Ba2NaReO6 in Fm-3m (on the lattice of Ba2InReO6) was studied in vdW-DF-C09, where its theoretical energy gap equals 1.89 eV.
Within r²SCAN+D3(BJ), MgSnO₂ in P2₁/m, #11 is found to have a theoretical energy gap of 2.02 eV.
Within HSE06@PBE, a sheet of SiP (+1% biaxial strain in its plane) is found to have a theoretical energy gap of 2.45 eV.
Ge₃Si₃N₈ in Pm, #6 (ε_biax = +1.5% in the (001) plane) was studied in HSE06@PBE, where its theoretical energy gap equals 4.54 eV.
GaInO₃ in R3c, #161 (ε_biax = -1.5% in the (0001) plane) was studied in WC, where its theoretical energy gap equals 1.61 eV. In experiments on unstrained GaInO3 (β-Ga2O3 type, C2/m), the band gap is 3.3 eV (approximate).
Within PBE, La₂YAl₃O₉ in Cmmm, #65 is found to have a theoretical energy gap of 3.24 eV.
ZrWMo2N4 in P2/m (at 3 GPa) was studied in r2SCAN, where its theoretical energy gap equals 0.00 eV.
WMo3S3Te5 in Pm (-1.6% biaxial strain in the (001) plane) was studied in HSE06@PBE, where its theoretical energy gap equals 1.22 eV.
Within revPBE, VPd₂Pb in Fm3̄m, #225 (remark: not the ground state) is found to have a theoretical energy gap of 0.00 eV.
cubic perovskite RbCdCl₃ (in the unit cell of CsCdCl₃) was studied in r²SCAN+rVV10, where its theoretical energy gap equals 2.49 eV.
Within PW91, K₃Au₃Sb₂ in R3̄m, #166 is found to have a theoretical energy gap of 1.16 eV.
Within PBE, KLiTaNbO₆ in R3, #146 is found to have a theoretical energy gap of 2.68 eV.
Y₂AsPO₈ in I4̄2d, #122 was studied in HSEsol, where its theoretical energy gap equals 6.09 eV.
In₂GaSb₃ in Imm2, #44 (+1.6% strain along the [010] axis, no transverse cell relaxation) was studied in PBE, where its theoretical energy gap equals 0.00 eV.
Within PBE, RuCS in Pmn2₁, #31 (ε_biax = -3.6% in the (100) plane) is found to have a theoretical energy gap of 0.00 eV.
Within PBE, Mn2FeNi3 in Pmmm (-2% uniaxial strain along [100]) is found to have a theoretical energy gap of 0.00 eV.
In₂AuSb₃ in Imm2, #44 was studied in PBE+D3, where its theoretical energy gap equals 0.00 eV.
beta-SnTe was studied in r2SCAN (remark: doubtful: the gap is so narrow that the bands may be crossed or inverted), where its theoretical energy gap equals 0.12 eV. As measured, SnTe (Fm-3m) has a band gap of 0.3 eV (NaCl type).
SiGeO₄ in Cmmm, #65 was studied in HSE06@PBE, where its theoretical energy gap equals 5.05 eV.
Within r2SCAN, HfZr3O8 in P-4m2 is found to have a theoretical energy gap of 4.64 eV.
Within PBEsol, ScHfC₂ in R3̄m, #166 is found to have a theoretical energy gap of 0.00 eV.
SrCu2Al2O6 in I4/mcm was studied in LAK (remark: doubtful: the gap is so narrow that the bands may be crossed or inverted), where its theoretical energy gap equals 0.10 eV.
brownmillerite-type Sr₂In₂O₅ was studied in PBEsol, where its theoretical energy gap equals 0.91 eV.
Within HSE06@PBE, 10H-SiC in P3m1 is found to have a theoretical energy gap of 2.96 eV. In experiments on SiC (6H, P63mc), the band gap is 3.03 eV.